Computed values

chlorine interstitial (Cl_i) in amorphous Ga-Zn oxide with Ga:Zn = 1:2, at a site where it is a chloride anion at net charge -1, Cl bound to Zn neighbors at 2.30 and 2.38 Å, electron chemical potential at the CBM, μ_Cl = ½μ(Cl2) | HSE06 (relaxed in HSE06) (remark: a learned potential made the glass; not checked against measurements; one site in one model; may include the glass's own relaxation; includes a lasting rearrangement of the glass) | formation energy (charge -1): -1.71 eV
clean W(110) surface, surface W atom (bonded to 10 W, and to Ti of the adsorbate; level with the adsorbate-free surface's top heavy atom; one of 2 alike) beside the adsorbed product of the step TiCl2* → TiCl* + Cl* (earlier: TiCl4 dissociates at its bond to Cl, then the fragment gives Cl to the face), surface coverage 0.88 nm⁻² | PBEsol ΔSCF on r2SCAN+rVV10 geometries (remark: its lab check passed, but had no case like this; the product may have lower forms) | core-level W 4f7/2 binding energy (from the Fermi level, calibrated to one measured line): 30.93 eV | core-level W 4f7/2 binding-energy shift (relative to the substrate's own line): -0.46 eV
wurtzite AlN (P63mc), Mg on Al's site next to Zr on Al's site, in its lowest form at each charge | DD-r2SCAN (remark: its two charges lie on unlike sites or axes; not checked against measurements) | transition level above valence band (+1/0): 0.70 eV | pressure coefficient of the transition level's height above the valence band (+1/0): -7 meV/GPa | pressure coefficient of the transition level's depth below the conduction band (+1/0): 50 meV/GPa
PtSSe (Se-Pt-S from the bottom) on SnS2 bilayer in AbC BcA stacking, registry given bottom first, anions in caps, strained to a shared lattice constant a | HSE06-D3(BJ) on r2SCAN+rVV10 geometries (remark: not checked against measurements; sensitive to the layer spacing, which this method didn't relax) | energy relative to AbC AbC stacking: -3.67 meV per unit cell
N_O+H near the a-SiO2/a-InGaZnO4 interface (model 2), 1.5 angstroms inside the InGaZnO4 (amorphous) from interface 1 | TASK (remark: one site in one model; the glass itself may hold the carrier; the passivant doesn't stay bonded at the defect; includes a wider rearrangement of the stack; an unsure charge correction; the same calculation in HSE06 missed its lab check) | transition level above valence band of amorphous InGaZnO4 (+5/0): 0.61 eV
LiNbO3-type lithium tantalate, Fe_{Ta} defect | r2SCAN with HSE06 band edges (remark: less sure for a partly filled d or f shell; a charge may not be stable; the host's gap is unsure; this method missed its lab check) | transition level above valence band (+2/+1): 1.00 eV | transition level below conduction band (+2/+1): 4.44 eV | transition level above valence band (+1/0): 1.03 eV | transition level below conduction band (+1/0): 4.41 eV
amorphous ternary oxide containing gallium and zinc in a mole ratio of 5 to 1, Ga atom (neighbours O at 1.82, 1.82 and 1.89 Å; H at 1.58 Å; nearest metal Ga at 3.12 Å; 1.58 Å from the defect) at an O vacancy holding two H (charge +2; as one H on metal and a hydroxyl; the missing O was bonded to 3 Ga; nearest metals Ga at 1.8 Å, Ga at 2.0 Å, Ga at 2.2 Å, Ga at 3.1 Å and Zn at 3.6 Å) | r2SCAN ΔSCF (remark: not checked against measurements; a learned potential made the glass; without the cell's charged background, about 0.2 eV higher per unit of positive charge) | core-level Ga 2p binding-energy shift (relative to its element's mean in the defect-free film): 0.26 eV
amorphous In-Ga-Zn oxide (In:Ga:Zn = 1:3:2), O atom (neighbours Zn at 1.93 Å (which has 5 O), Ga at 1.94 Å (3 O), Zn at 2.10 Å (4 O), Zn at 2.10 Å (4 O); 3.27 Å from the defect) at an O vacancy (charge 0; the missing O was bonded to 2 Ga and 2 Zn; nearest metals Zn at 1.5 Å, Ga at 1.5 Å, Zn at 2.3 Å, Ga at 2.3 Å and Ga at 3.5 Å) | r2SCAN ΔSCF (remark: not checked against measurements; a learned potential made the glass) | core-level O 1s binding-energy shift (relative to its element's mean in the defect-free film): -0.40 eV